First-principles data

[DFT-r2SCAN] LuSn2 in Cmcm, No. 63, (001) slab, 10.6 Å film: mean nearest-neighbour distance = 3.007 Å, slab thickness d between the centres of the outermost atoms = 8.950 Å, minimum interatomic distance = 2.895 Å
[DFT (LDA)] CaHg, (110) film, about 10 Å thick, with Mg for the outermost Hg: workfunction = 3.36 eV
[TM] CoIr2MoSi3Ti2 in Amm2, No. 38 (remark: doubtful: it includes the strain energy of another functional's geometry): mixing energy relative to Ti2MoCo3Si3 and Ti2MoIr3Si3 in the Amm2 structure = -2.453 meV per atom
[r²SCAN+SOC] Hf5Si3 in P63/mcm, No. 193, rhodium replacing hafnium (15-fold site), 1 in 20: density of states within about 0.4 eV of the Fermi energy = 0.514 states/eV per atom
[HSE06+D3(BJ)] RhTeBr in P3m1, sheet, 2 layers (remark: doubtful): valence band maximum below the vacuum level = 5.26 eV
[DFT-HSE06] NiSiW in Pnma, No. 62: density of states within about 0.4 eV of the Fermi energy = 0.309 states/eV per atom
[DFT-r2SCAN] C7Hf2Nb2Ti3 in R-3m, No. 166, zirconium replacing hafnium, 25% Zr: density of states within about 0.4 eV of the Fermi energy = 0.202 states/eV per atom
[r²SCAN+SOC] Pd (palladium), yttrium substitutional, 1 in 27: density of states within about 0.4 eV of the Fermi energy = 1.480 states/eV per atom
[MS-B86bl] Mg4AlTaO8 in F-43m, W substituting for Ta, 1 in 4: net μ_spin per cell = 0.998 μ_B, highest spin moment of any atom = 0.732 μ_B
[DFT-HSE06] PS3Sr in P21/c, No. 14, selenium replacing sulfur (site 1 of 3), 1 in 24: lattice parameter a = 6.782 Å, b-axis lattice constant = 7.661 Å, unit-cell edge length c = 11.48 Å, average distance from the dopant site to its nearest neighbor = 2.182 Å, ΔV_atom/V_atom = 0.731 %
[r²SCAN+rVV10] La3YPt8 in Cm, Cu substituting for Pt (site 1 of 4), 1 in 24: density of states within about 0.4 eV of the Fermi energy = 0.465 states/eV per atom
[SevenNet-0 (machine-learned potential)] Co6NiPd in P3m1, No. 156, (11-20) slab, 6.3 Å film: surface energy = 2.04 J/m^2